First-principles data

DFT (r2SCAN) predicts that the Li-Y-Al compound LiY2Al3 [P63/mmc] has an atomic volume of 20.5 A^3/atom.
DFT (PBE) gives double perovskite Sr2YBiO6 an atomic volume of 15.2 A^3/atom.
hybrid DFT (HSE06) predicts that cesium protactinium oxide (CsPaO3) [Pm-3m] has an atomic volume of 17.2 A^3/atom.
DFT (r2SCAN) predicts that Re6BC2 [P63/mmc] has an atomic volume of 11.7 A^3/atom.
DFT (PBE) gives Mn2Hf2Ta3O13 [C2/m] an atomic volume of 13.7 A^3/atom.
r²SCAN+U gives NaCaNi2F7 [Imma] an atomic volume of 12.3 A^3/atom.
DFT (r2SCAN) predicts that Mn3Cu3Ga2 [P-6m2] has an atomic volume of 13.4 A^3/atom.
PBE0 predicts that actinium niobium oxide (AcNbO4) [Cmc21] has an atomic volume of 14.1 A^3/atom.
r²SCAN+U gives magnesium iron tungsten oxide (Mg2FeWO6) [P1] an atomic volume of 10.8 A^3/atom.
DFT (PBE) gives strontium magnesium silicide (SrMgSi) [P4/nmm] an atomic volume of 25.9 A^3/atom.
vdW-DF-cx predicts that CdGaS2Cl [P3m1] has an atomic volume of 22.3 A^3/atom.
DFT (r2SCAN) gives the Mn-Co-Ga compound MnCo4Ga [P3m1] an atomic volume of 11.6 A^3/atom.
DFT (r2SCAN) gives RbIF4 [I4/mcm] an atomic volume of 21.1 A^3/atom.
DFT (r2SCAN) gives the Li-Tl-Sn compound LiTlSn [F-43m] an atomic volume of 26.9 A^3/atom.
r²SCAN+rVV10 predicts that Cr2O4(IO3) [P1] has an atomic volume of 13.7 A^3/atom.
DFT (r2SCAN) predicts that Ti5Al3N [P63/mcm] has an atomic volume of 15.0 A^3/atom.
r²SCAN+U+rVV10 gives bismuth manganese gallium oxide (Bi2MnGaO6) [Pc] an atomic volume of 12.9 A^3/atom.
DFT (r2SCAN) predicts that the Mg-Tl compound MgTl3 [Pm-3m] has an atomic volume of 27.1 A^3/atom.
DFT (r2SCAN) predicts that Al2(BO3)F3 [R32] has an atomic volume of 8.7 A^3/atom.
DFT (r2SCAN) predicts that tantalum niobium manganese carbide (TaNb2Mn3C) [Fdd2] has an atomic volume of 14.2 A^3/atom.
DFT (r2SCAN) gives IrAsTe [Pca21] an atomic volume of 19.9 A^3/atom.
DFT (PBE) gives lithium antimonide (Li6Sb) [Immm] an atomic volume of 19.3 A^3/atom.
DFT (r2SCAN) predicts that Ba2SrMoO6 [I4/m] has an atomic volume of 15.7 A^3/atom.
DFT (r2SCAN) predicts that lead mercury fluoride (PbHgF4) [Fddd] has an atomic volume of 15.7 A^3/atom.
DFT (PBE) gives lanthanum platinum iodide (LaPtI) [Pnma] an atomic volume of 29.6 A^3/atom.
r²SCAN+rVV10 gives Gd2NBr2 [P3m1] an atomic volume of 23.1 A^3/atom.
HSEsol gives Y4Ge2BrCl3 [P3m1] an atomic volume of 27.5 A^3/atom.
DFT (r2SCAN) gives rhodium silicide (Rh2Si) [P-62m] an atomic volume of 13.5 A^3/atom.
r²SCAN+rVV10 predicts that cesium tungsten iodide (Cs3W2I9) [R3m] has an atomic volume of 40.1 A^3/atom.
DFT (PBE) predicts that sodium silver bromide (NaAgBr2) [R-3m] has an atomic volume of 26.2 A^3/atom.
hybrid DFT (HSE06) predicts that MgSiF6 [I4/m] has an atomic volume of 12.2 A^3/atom.
DFT (PBEsol) gives magnesium rhenium nitride (Mg4ReN5) [I4] an atomic volume of 10.2 A^3/atom.